Calculated properties

crystal & system & theory & remark & log10 of the defect's diffusivity in cm²/s (charge +1, at 100 °C) & log10 of the defect's diffusivity in cm²/s (charge +1, at 200 °C) & log10 of the defect's diffusivity in cm²/s (charge +1, at 300 °C) & log10 of the defect's diffusivity in cm²/s (charge +1, at 400 °C) \\
\hline
a-InGaZnO4 with interstitial H & mean of the samples & r2SCAN + transition-state theory & a learned potential made the glass; the activation energy is too high, to judge by measurements & -18.2 & -14.7 & -12.4 & -10.8 \\